Al2SSe [#160] was studied in GAM (remark: doubtful: it includes the strain energy of another functional's geometry), where its E_form equals -0.13 eV/atom.
InSc2Se [#166] was studied in PET-MAD-S 1.6 (machine-learned potential), where its E_form equals -1.14 eV/atom.
Ba2Bi2S5 [#12] was studied in r²SCAN+D3(BJ)-ATM (remark: doubtful: it includes the strain energy of another functional's geometry), where its E_form equals -1.36 eV/atom.
Ti3Zn2Ga [Cmmm] was studied in SOGGA, where its E_form equals -0.35 eV/atom.
Within AM05, CdCu2PbSTe3 [#8] (remark: doubtful: it includes the strain energy of another functional's geometry) is found to have an E_form of -0.15 eV/atom.
Within r²SCAN, Cs2I4KRb [#65] is found to have an E_form of -1.85 eV/atom.
CdO6STi [#149] was studied in RPA@r²SCAN, where its E_form equals -1.72 eV/atom.
AgMgZn [#74] was studied in SCAN, where its E_form equals -0.22 eV/atom.